Computed values

Q: What does isotropic Eliashberg theory in r2SCAN give for AlB2-type YB₂?
A: The superconducting temperature by isotropic Eliashberg theory is 0.9 K.

Q: What does r2SCAN meta-GGA give for the (311) facet of spinel MnCr₂S₄ in Fd3̄m, #227?
A: The ionization energy is 5.48 eV.